titanium vanadium oxide (TiV3O8) (space group Immm, no. 71) was studied in SevenNet-l3i5 (machine-learned potential), where its ΔH_mix relative to VO2 (Pnnm) and TiO2 (Pnnm) equals 2.392 meV per atom.